TiS2 in P42/mnm, No. 136 (under 6 GPa pressure) was studied in vdW-DF3-opt2, where its average DOS within approximately ±0.2 eV of the Fermi level equals 0.155 states/eV per atom.
Ti3Cu4Ge2 in P-62m, No. 189 was studied in vdW-DF3-opt1, where its average DOS within approximately ±0.2 eV of the Fermi level equals 0.488 states/eV per atom.
Within LDA, PdPtAuCu2 in Cm, No. 8 (under 10 GPa pressure) is found to have a calculated band gap of 0.00 eV.
Within WC, NbVO5 in Pmn21, No. 31 is found to have a calculated band gap of 1.76 eV.